DFT results

Task: estimate the r2SCAN result for titanium copper silicide (TiCuSi2) (P4/nmm, #129) (remark: without LO-TO splitting).
Answer: top zone-centre optical mode 371 cm^-1

Q: What does PBEsol give for the Cu-Co-Al compound CuCo2Al3 (P4/mmm, #123) (same cell size and shape as AgCo2Al3) (remark: without LO-TO splitting)?
A: The top zone-centre optical mode is 329 cm^-1.

Task: estimate the r2SCAN result for ordered Cs0.5K0.5CaSb (P4mm, #99).
Answer: one-third of the trace of the high-frequency dielectric tensor 5.525 and static refractive index n(0) averaged over directions 2.351

Q: What does r²SCAN+D3(BJ) give for zirconium tin selenide (Zr3SnSe8) (R-3m, #166)?
A: The calculated density is 5.378 g/cm^3, the average nearest-neighbour interatomic distance is 2.698 angstrom, the unit-cell parameter a is 7.620 angstrom, the unit-cell parameter c is 18.87 angstrom, the average distance from Sn to its 6 nearest neighbors is 2.718 angstrom and the average distance from Zr to its 6 nearest neighbors is 2.696 angstrom.

Task: estimate the PET-MAD-S 1.6 (machine-learned potential) result for AgCuPbTe4Zn (I-4, #82).
Answer: G_Hill 14.00 GPa, isotropic Young's modulus in the Voigt–Reuss–Hill (VRH) scheme 37.89 GPa, C11 55.20 GPa, C12 36.96 GPa, C13 37.58 GPa and C33 52.57 GPa

Q: What does r2SCAN give for Ge3PbSi (Imm2, #44) (+3% strain applied along the [010] axis)?
A: The density of states within about 0.2 eV of the Fermi energy is 0.072 states/eV per atom, the elastic strain energy is 5.990 meV/atom and the uniaxial stress (tension positive) is 2.505 GPa.

Q: What does HSEsol give for the Ti-Zn-Al compound TiZnAl (P-6m2, #187) (same cell size and shape as TiZnGa)?
A: The density of states within about 0.2 eV of the Fermi energy is 0.302 states/eV per atom and the mean Fermi speed is 4.978 10⁵ m/s.

Task: estimate the r2SCAN result for YWN3 (Pm).
Answer: m_h* (harmonic average over directions) 0.525 m_e

Q: What does PBEsol on HSE06 bands + SOC give for AlBN2 (R3m, #160)?
A: The direction-averaged μ_e at 300 K is 259.1 cm²/Vs, the electron mobility (⊥ c, 300 K) is 215.5 cm²/Vs, the electron mobility parallel to c at 300 K is 346.4 cm²/Vs, the electron mobility parallel to the applied stress at 300 K is 346.4 cm²/Vs, the mean electron mobility transverse to the applied stress at 300 K is 215.5 cm²/Vs and the Tr(μ_h)/3 at T = 300 K is 39.73 cm²/Vs.

Task: estimate the PBEsol result for CMoNNb (R3m, #160).
Answer: volume per atom 10.6 Å3/atom

Task: estimate the r²SCAN+D3(BJ) result for Se4SnTe (C2/m, #12).
Answer: theoretical min. direct gap 0.701 eV

Q: What does optB88-vdW give for the Ta-Au-In compound Ta2Au2In (I4/mmm, #139)?
A: The density of states within about 0.2 eV of the Fermi energy is 0.855 states/eV per atom.